First-principles data

Ta3NbCo4Ge4 (P-43m), +0.5% uniaxial strain along [110] by MACE-MPA-0+D3(BJ) (machine-learned potential) → energy relative to the unstrained cell 0.220 meV/atom, uniaxial stress, positive in tension 0.941 GPa
monoclinic diarsenic triselenide, -2% strain applied along the [001] axis by DFT-LDA (remark: doubtful: it relaxed to a cell whose proportions differ from the given one's by over 8%) → energy relative to the unstrained cell 2.631 meV/atom, uniaxial stress, positive in tension -1.836 GPa
rhombohedral RaLi4Sb2 (R-3m, No. 166), -1% equibiaxial strain in (0001) by GGA-PBEsol → energy relative to the unstrained cell 1.243 meV/atom, mean in-plane stress, positive in tension -0.822 GPa
Cs2La2SSe3 (P3m1), -0.75% biaxial strain in the (0001) plane by WC → energy relative to the unstrained cell 0.843 meV/atom, mean in-plane stress, positive in tension -0.547 GPa
rhombohedral ordered Cd0.5Zn0.5Te (R3m, No. 160), sheared by +6.75% between the [1-100] and [0001] axes by bond-order (force field) → energy relative to the unstrained cell 8.806 meV/atom, shear stress 1.328 GPa
tetragonal In3CdBa (I-4m2, No. 119), -2% strain applied along the [100] axis by PET-MAD-S 1.6 (machine-learned potential) → energy relative to the unstrained cell 2.129 meV/atom, uniaxial stress, positive in tension -1.146 GPa
monoclinic ordered Ga0.6Al0.4As0.6P0.4 (Cm, No. 8), sheared by +2.25% between the [001] and [010] axes by GGA-PBEsol → energy relative to the unstrained cell 1.958 meV/atom, shear stress 1.285 GPa
rhombohedral BiOsBa2O6 (R-3, No. 148), -0.75% strain applied along the [1-100] axis by GGA-PBEsol (remark: not the ground state; doubtful: the cells may differ in a second way, such as a distortion that only some of them made, so their differences needn't come from the stated change) → energy relative to the unstrained cell 0.855 meV/atom, uniaxial stress, positive in tension 1.468 GPa
tetragonal AlGaScN3 (I4mm, No. 107), +0.8% strain applied along the [001] axis by PET-OMat-S (machine-learned potential) → energy relative to the unstrained cell 0.462 meV/atom, uniaxial stress, positive in tension 1.796 GPa
rhombohedral AgLi3Cl4 (R3m, No. 160), +2% biaxial strain in (0001), no Poisson relaxation by r²SCAN → energy relative to the unstrained cell 2.808 meV/atom, mean in-plane stress, positive in tension 0.991 GPa
4H-metallic silver, +1% equibiaxial strain in (0001) by HSE (remark: doubtful) → energy relative to the unstrained cell 1.782 meV/atom
Ga2Al3PSb4 (R3m), +3% shear strain between [0001] and [11-20] by MACE-MPA-0 (machine-learned potential) → energy relative to the unstrained cell 1.826 meV/atom, shear stress 0.703 GPa
zinc-blende ZnO, -2.4% strain applied along the [001] axis by Tersoff (force field) → energy relative to the unstrained cell 1.648 meV/atom, uniaxial stress, positive in tension -1.585 GPa
rhombohedral ordered In0.4Al0.6As0.6P0.4 (R3m, No. 160), -0.5% equibiaxial strain in (0001) by GFN1-xTB (tight binding) → energy relative to the unstrained cell 0.444 meV/atom, mean in-plane stress, positive in tension -0.608 GPa
chalcopyrite zinc tin nitride, -0.5% equibiaxial strain in (001) by r2SCAN+D3(BJ) → energy relative to the unstrained cell 0.361 meV/atom, mean in-plane stress, positive in tension -0.872 GPa
Li2S (Pnma), -1.5% biaxial strain in the (100) plane, other dimensions held by PET-OMat-S (machine-learned potential) → energy relative to the unstrained cell 2.126 meV/atom, mean in-plane stress, positive in tension -1.638 GPa
Ba2Ag5LaSe5S (Cm), +0.5% biaxial strain in the (010) plane by PET-OMat-S (machine-learned potential) → energy relative to the unstrained cell 0.305 meV/atom, mean in-plane stress, positive in tension 0.369 GPa
tetragonal ordered AlP0.75As0.25 (P-4m2, No. 115), -1.6% strain applied along the [100] axis by revTPSS → energy relative to the unstrained cell 2.115 meV/atom, uniaxial stress, positive in tension -1.997 GPa
monoclinic BiLaNa2TeS3 (Pm, No. 6), +0.5% strain applied along the [001] axis by MACE-MPA-0+D3(BJ) (machine-learned potential) → energy relative to the unstrained cell 0.112 meV/atom, uniaxial stress, positive in tension 0.273 GPa
anatase titanium(IV) oxide, -0.75% strain applied along the [100] axis by Buckingham (force field) → energy relative to the unstrained cell 0.807 meV/atom, uniaxial stress, positive in tension -3.058 GPa
rhombohedral AlGa4BN6 (R3, No. 146), -2% strain applied along the [0001] axis by GGA-PBEsol → energy relative to the unstrained cell 4.617 meV/atom, uniaxial stress, positive in tension -7.194 GPa
fcc copper, sheared by +5.4% between the [001] and [110] axes by AM05 (remark: doubtful) → energy relative to the unstrained cell 9.732 meV/atom
rhombohedral Al2O3 (aluminum(III) oxide) (R3m, No. 160), +1.2% equibiaxial strain in (10-10) by GGA-PBEsol → energy relative to the unstrained cell 2.745 meV/atom, mean in-plane stress, positive in tension 4.034 GPa
Ba2MgInZn2Ga4 (C222), -1.5% biaxial strain in the (001) plane, other dimensions held by GGA-PBEsol → energy relative to the unstrained cell 4.083 meV/atom, mean in-plane stress, positive in tension -1.976 GPa